| crystal | case | theory | remark | O vacancy filling energy relative to ½F$_2$ (q = 0 empty, q = +1 filled, E$_F$ at the CBM, negative if exothermic) [eV] | O vacancy filling energy relative to ½F$_2$ (q = +2 empty, q = +1 filled, E$_F$ at the CBM, negative if exothermic) [eV] |
|---|---|---|---|---|---|
| fluorine substituting for oxygen in amorphous InGaZnO$_4$ with a low density of 5.53 g/cm³ | O site, original bond lengths 1.96 Å (Zn), 2.05 Å (In), 2.07 Å (In) | HISS | a learned potential made the glass; not checked against measurements; one site in one model | -4.28 | -5.92 |